Computed values

formula; space group; case; functional; remark; substitution energy E_sub [eV]
MgNiSn2; Cmmm, no. 65; Co_Ni, 1 in 9; MACE-MPA-0 (machine-learned potential); -; 0.5
trivanadium tetrasulfide; P63/m, no. 176; C_S (4-fold site), 1 in 16; r²SCAN+SOC; doubtful: it includes the strain energy of another functional's geometry; 3.2
strontium zirconium oxide; Pnma, no. 62; Bi_Zr, 1 in 8; MACE-MPA-0 (machine-learned potential); -; 7.3
BaUSi2O8; Cmcm, no. 63; In_Si, 1 in 4; MACE-MPA-0 (machine-learned potential); -; 6.1
CdZn5SeTe5; P3m1, no. 156; Sb_Se, 1 in 4; hybrid DFT (HSE06); doubtful: it includes the strain energy of another functional's geometry; 2.6
Nb3S5; P1, no. 1; Ta_Nb (site 3 of 6), 1 in 12; hybrid DFT (HSE06); -; 0.1
4H-Ag; P63/mmc; Sb substituting for Ag (site 1 of 2), 1 in 36; hybrid DFT (HSE06); doubtful; -0.2
ZrPt3S3Se5; Pm, no. 6; P_S (next to 2 Pt and 1 Zr), 1 in 6; SevenNet-l3i5+D3(BJ) (machine-learned potential); -; 0.8
rhombohedral nickel carbide; -; Si_C, 1 in 8; AM05; doubtful: it includes the strain energy of another functional's geometry; 0.8
La3MnGaS7; P63, no. 173; As_S (site 1 of 3), 1 in 14; DFT (r2SCAN); not the ground state; 3.0
Zr4AuIn3; P4/mmm, no. 123; Ta_Zr (next to 8 In and 4 Zr), 1 in 16; r²SCAN+SOC; doubtful: it includes the strain energy of another functional's geometry; 1.4
La2MoO6; I41/acd, no. 142; Na_Mo, 1 in 4; DFT (r2SCAN); -; 11.9
ZrIrPt2; P4/mmm, no. 123; Hf_Zr, 1 in 8; SevenNet-0 (machine-learned potential); -; -0.4
Ta4FeP; P4/mcc, no. 124; W_Ta, 1 in 16; DFT (r2SCAN); -; 0.5
BeAl2SiN4; I-42m, no. 121; Pb_Al, 1 in 16; OFR2; doubtful: it includes the strain energy of another functional's geometry; 7.2
Ba2Mg4Sn3Ge; C222, no. 21; Ag_Mg (site 3 of 3), 1 in 12; PET-MAD-S 1.6 (machine-learned potential); -; 0.3
In6PAs2Sb3; P3m1, no. 156; Si_As (site 2 of 2), 1 in 6; r²SCAN+SOC; doubtful: it includes the strain energy of another functional's geometry; 1.5
platinum monosulfide; P42/m, no. 84; Mg_Pt (site 3 of 3), 1 in 16; hybrid DFT (HSE06); doubtful: it includes the strain energy of another functional's geometry; -1.5
C15 TaCo2; Fd-3m; Sb substituting for Co, 1 in 16; PET-OMat-S (machine-learned potential); -; 0.7
Co2FeAl; Fm-3m; Ge substituting for Fe, 1 in 8; DFT (PBEsol); -; -0.2
Cu3Au-type Pd3Sn; -; Re_Pd, 1 in 24; DFT-LDA; doubtful: it includes the strain energy of another functional's geometry; 2.9
Ti2NbSn; Fm-3m, no. 225; Al_Sn, 1 in 8; DFT (r2SCAN); -; 0.1
alpha-sodium trioxovanadate(V); C2/c, no. 15; F_O (2-fold site), 1 in 24; DFT (PBEsol); -; 0.9
HfPt4S2Se8; -; Sb_Se (site 6 of 8) in a sheet, 1 in 16; hybrid DFT (HSE06); doubtful: the cells may differ in a second way, such as a distortion that only some of them made, so their differences needn't come from the stated change; 0.8
La3Ir4P4; Immm, no. 71; Pt_Ir (4-fold site), 1 in 12; hybrid DFT (HSE06); -; 0.3
Y3SnTe2; C2/m, no. 12; Bi_Y (site 2 of 2), 1 in 15; DFT (PBEsol); -; 2.6
orthorhombic ruthenium diboride; -; Ga_Ru, 1 in 8; DFT (PBEsol); -; 3.4
Hf4ZnGaN2; P-6m2, no. 187; Hg_Zn, 1 in 4; BEEF-vdW; -; 0.3
CrPO5; Cc, no. 9; Mo_Cr, 1 in 4; WC; doubtful: it includes the strain energy of another functional's geometry; -0.8
α-quartz GeO2; P3121; Mo substituting for Ge, 1 in 9; mBEEF; doubtful: it includes the strain energy of another functional's geometry; 0.9
Au2Cu4Sn3Bi3; P3m1; Ag substituting for Au (next to 6 Bi and 2 Cu), 1 in 6; PET-MAD-S 1.6 (machine-learned potential); -; 0.3
lanthanum aluminum germanide; P63/mmc, no. 194; Hf_La (site 1 of 2), 1 in 12; r²SCAN+SOC; -; 2.5